DFT results

## Co1 Sn1 Zn1, (100) film, about 10 Å thick (on the ordered crystal's own axes)
HSE06 hybrid DFT results
calculated band gap E_g: 0.0 eV

## Ag1 In1 Mg1 Se3 [Cm, monoclinic]
N12 results
calculated band gap E_g: 0.3 eV

## Ti1 V2, (10-10) film, about 13 Å thick
HSE06 hybrid DFT results
calculated band gap E_g: 0.0 eV

## Te4 W3, (10-11) film, about 14 Å thick, with Se for the outermost Te
HSE06 hybrid DFT results
calculated band gap E_g: 0.0 eV

## OsSi2 [Cmce], (001) surface, 10.3 Å film
HISS results
calculated band gap E_g: 0.0 eV
experiment: bulk OsSi2 (β-FeSi2 type, orthorhombic, Cmce): band gap 1.4 eV (300 K, indirect)

## Ag3 Al2 Au3(10-10) surface [P-62m, hexagonal], 6.3 Å film
HSE06 hybrid DFT results
calculated band gap E_g: 0.0 eV

## HRhS2 [Pmn21], sheet, 3 layers
HSE06+D3 results
remark: doubtful: the k-points may have missed a band edge, or a crossing of bands
calculated band gap E_g: 1.6 eV

## Al1 Cu3 La2(10-10) surface [P6_3/mmc, hexagonal], 9.6 Å film
r2SCAN meta-GGA results
calculated band gap E_g: 0.0 eV

## Ge1 O6 Si1 Sn1(11-20) surface [P312, trigonal], 9.6 Å film
HSE06 hybrid DFT results
calculated band gap E_g: 3.5 eV

## potassium silver trifluoride(100) surface [Pnma, orthorhombic], 9.2 Å film
HSE06 hybrid DFT results
calculated band gap E_g: 0.0 eV

## Ni2 Pd5(100) surface [I4/mmm, tetragonal], 6.7 Å film
DFT-LDA results
calculated band gap E_g: 0.0 eV

## Bi1 O4 Sc1 [Cmmm, orthorhombic]
HSE06 hybrid DFT results
calculated band gap E_g: 1.9 eV

## Al4 Cu1 Pd1 Y2(010) surface [Amm2, orthorhombic], 6.4 Å film
GGA-PBEsol results
calculated band gap E_g: 0.0 eV

## Au1 Sb1 Sr2(110) surface [Fm-3m, cubic], 5.5 Å film
HSE06 hybrid DFT results
calculated band gap E_g: 0.7 eV

## Au4 Fe1(001) surface [I4/mmm, tetragonal], 9.9 Å film
HISS results
calculated band gap E_g: 0.0 eV

## Ge1 Mn1 Sr1 [P4/nmm, tetragonal]
HSE06 hybrid DFT results
calculated band gap E_g: 0.0 eV

## As1 Fe1 Mn1 [P-62m, hexagonal]
HSE06 hybrid DFT results
calculated band gap E_g: 0.0 eV

## La1 P1 Te1, (010) film, about 8 Å thick (on the ordered crystal's own axes), with S for the outermost Te
r2SCAN meta-GGA results
calculated band gap E_g: 0.2 eV

## AlB2-type hafnium diboride(10-11) surface, 19.2 Å film
HSE06 hybrid DFT results
calculated band gap E_g: 0.0 eV
experiment: bulk HfB2 (P6/mmm): band gap 0 eV (a metal, no gap)

## Sn4TeS7 [Fmm2]
HSE06+D3(BJ) results
calculated band gap E_g: 1.1 eV

## Pb4 Se3 Sn1 Te2 [I4mm, tetragonal]
r²SCANh results
calculated band gap E_g: 1.0 eV

## NbMo2Al8, (100) film, about 14 Å thick (on the ordered crystal's own axes), with Cu for the outermost Al
HISS results
calculated band gap E_g: 0.0 eV

## Al3 Cu1 Ni1 [R3m, rhombohedral]
mBEEF results
calculated band gap E_g: 0.0 eV

## La2Fe2Al2C [C2/m], (010) surface, 4.2 Å film
HISS+SOC results
calculated band gap E_g: 0.0 eV